diffusion of the Al vacancy along the coincidence interface of NiAl(110) with Ru(0001), 8:15 surface unit cells, twist angle 30°, in-plane strain in Ru of -0.2% and -2.2% | r2SCAN (remark: this method missed its lab check; an idealized interface) | segregation energy relative to the same defect in bulk NiAl (negative = favourable): -0.50 eV
amorphous HfO2 with 6.7 OH per 100 Å² of surface, reaction [C2H5S]* + Hf(NMe2)4 → NMe2* + [C2H5S]Hf(NMe2)3 (Hf(NMe2)4 = tetrakis(dimethylamido)hafnium) at a full inhibitor layer of ethanethiol (bound by EtSH + OH* → C2H5S* + H2O; 3.3 per nm²), 1.19 nm² supercell, gas pressure 10 Pa | transition-state theory on ωB97M-V//r²SCAN+rVV10 (remark: not checked against measurements; from a constrained structure, not a true saddle; one patch of a glass that a learned potential made; the products lie above the transition state; with estimated vibrations) | Ea(from adsorbed state, 250 °C) in the Arrhenius rate law: 0.66 eV | decadic logarithm of the rate coefficient in s⁻¹ for reaction out of the adsorbed state at 250 °C: 6.8 | log10 of the fraction of impinging molecules that react at 250 °C: -10.3
TiN(111), with a full layer of O in the places of the next N, and H on one O in three, etch step *Ti + *OH + HCl(g) → *Ti-Cl + H2O(g) (HCl turning OH into H2O), A = 0.93 nm² per surface cell | RPBE//r²SCAN+rVV10 (remark: not checked against measurements; a lower path may exist; a structure isn't fully relaxed; a surface atom is also pulled from its site) | reaction barrier with respect to the adsorbed reactant: 2.14 eV | ΔETS (relative to the separated reactants): 1.97 eV | reverse activation energy from the adsorbed products: 0.89 eV
amorphous SiO2 with 4.1 OH per 100 Å² of surface, isopropoxodimethylaluminium adsorbed, slab cell with a surface area of 1.45 nm² | transition-state theory on optB88-vdW//r²SCAN+rVV10 (remark: not checked against measurements; one patch of a glass that a learned potential made; the reference surface relaxed to a lower form; the slab has a lower form) | Ea(molecular desorption, 250 °C) in the Arrhenius rate law: 1.87 eV | log10 of the molecular desorption rate constant in s⁻¹ at 150 °C: -1.8 | log10 of the molecular desorption rate constant in s⁻¹ at 250 °C: 2.5 | log10 of the molecular desorption rate constant in s⁻¹ at 350 °C: 5.4 | log10 of the molecular desorption rate constant in s⁻¹ at 450 °C: 7.5
bare W(110), reaction Mo(CO)6 → Mo(CO)5* + CO* at a full inhibitor layer of iodoethane (bound by EtI → C2H4* + I* + ½ H2; 2.7 per nm²), 1.48 nm² cell, gas at 10 Pa | transition-state theory on r²SCAN+rVV10 (remark: not checked against measurements; from a constrained structure, not a true saddle; the inhibitors move aside, over an unknown barrier; the product can fall back, so it assumes a further step that takes 1 s; the top may be a constrained point on the way into the layer; with estimated vibrations) | base-10 logarithm of the per-site net rate in s⁻¹ at 150 °C, assuming no competing reactions: -2.9 | base-10 logarithm of the per-site net rate in s⁻¹ at 250 °C, assuming no competing reactions: -3.6 | base-10 logarithm of the per-site net rate in s⁻¹ at 350 °C, assuming no competing reactions: -5.4
wurtzite BeO, Be-site Ge (Ge_Be), neutral charge state | HSE06 | Ge–O distance to the 3 nearest O neighbors: 1.92 Å | Ge–O stretching force constant for the 3 nearest O neighbors: 11.8 eV/Å² | d(Ge–O) for the 4th nearest O atom: 2.28 Å | bond-stretching force constant k between Ge and its 4th closest O atom: 2.4 eV/Å²
rs-MgO (16-f.u. supercell, 2 Mg replaced with Be), one quasi-random cell, (111) film clamped to the lattice of TiN, space group P1, pseudocubic axes a ≤ b ≤ c | r²SCAN+rVV10 (remark: not checked against measurements; includes local shifts around the defects) | mean polar displacement Δ_Mg along a: 0.027 Å | mean Mg polar displacement ⟨ub⟩: 0.028 Å | mean polar displacement Δ_Mg along c: 0.015 Å | ionic polarization calculated from formal charges: 20.6 μC/cm2
Al3Ti (I4/mmm, No. 139), Ti-site Ni (Ni_Ti) | optB86b-vdW on r²SCAN geometries (remark: not checked against measurements) | Ni impurity formation energy, referenced to bulk Ni and bulk Ti: 1.22 eV
2H-S2W, P interstitial (P_i), each chemical potential set to the energy per atom of the pure element | rev-vdW-DF2 with HSE06 band edges (remark: a lower state may be missing; not checked against measurements) | formation energy with the Fermi level at midgap: 3.03 eV | stable charge state q at midgap EF: -1 e
CaMgSi2O6 in the amorphous state, reaction Si-O + H2O → Si-OH + H-O of one molecule with one Si-O bond, at a 1.62 Å scissile bond chosen as representative, where the attacked silicon has 4 O ligands and the leaving oxygen binds 1 Si and 2 Ca at 94° and 108° to the bond | r²SCAN on r²SCAN+rVV10 geometries (remark: barely checked against measurements; a learned potential made the glass; other bonds change too; probably about 0.2 eV too low, to judge by coupled cluster on molecules; the search is unsure in glasses with a metal; the highest of 2 saddles; includes the molecule's move from another atom, where it may react more easily; a higher saddle may lie on the way) | ΔE‡ relative to the molecule's lowest minimum beside the bond: 1.13 eV
gas-phase reaction ZnH(NEt2) → Zn(NEt2) + H | PBE0-D3(BJ) | bond dissociation enthalpy at 298 K: 330.2 kJ mol⁻¹ | reaction entropy ΔSr (298 K, 1 bar): 121 J/(mol K)
Nb(110) with 0.8 Cl per nm² on its terrace, etch step *NbCl3 + *Cl → NbCl4(g) (the Nb is an adatom, and takes Cl from the terrace), 1.23 nm² cell | r²SCAN+rVV10 | zero-point vibrational energy correction to the activation barrier: -0.01 eV